Simulation summary

Sn3GeSi12 [Cm], neutral Sn_Si center (site 11 of 12), 32-atom cell by LDA -> density of states within about 0.4 eV of the Fermi level 0.120 states/eV per atom
ZrOTe [Cmc21] by rev-vdW-DF2 -> density of states within about 0.4 eV of the Fermi level 0.289 states/eV per atom
NbTe5 [Cmcm], neutral Te vacancy (6-fold site), 36-atom cell by mBEEF -> density of states within about 0.4 eV of the Fermi level 0.372 states/eV per atom
Ti3GeN2 [P6_3/mmc], S_N center, 1 in 16 by HSE12s -> density of states within about 0.4 eV of the Fermi level 0.364 states/eV per atom
HfRh6SiP3 [P-6] by HSE06 -> density of states within about 0.4 eV of the Fermi level 0.307 states/eV per atom, elastic constant C11 360.8 GPa, elastic constant C12 144.9 GPa, elastic constant C13 172.0 GPa, elastic constant C33 254.1 GPa, elastic constant C44 -12.86 GPa
TiCoAgAl [P4mm], neutral V_Co center, 32-atom cell by r2SCAN (remark: doubtful) -> density of states within about 0.4 eV of the Fermi level 0.585 states/eV per atom, spin polarisation near the Fermi level 19.44 %, net spin moment of the cell 5.825 μB, largest spin moment on one atom 1.033 μB
MgLa2Y [C2/m], neutral Mg_Y center, 32-atom cell by PBEsol -> density of states within about 0.4 eV of the Fermi level 1.196 states/eV per atom
Hf2TiNbSi8 [Pm], Zr substituting for Hf (site 1 of 2), 1 in 4 by HSE06 -> density of states within about 0.4 eV of the Fermi level 0.279 states/eV per atom